ScTa3N4 (Pm-3m) / r²SCAN / volume per atom 10.7 Å^3/atom
HfNTiZn (Cmcm, no. 63) / r²SCAN / volume per atom 13.6 Å^3/atom
gadolinium arsenate (I41/amd, no. 141) / HSE06 / volume per atom 13.6 Å^3/atom
stannite CuZn2InS4 (I-42m) / r2SCAN+rVV10 / volume per atom 20.1 Å^3/atom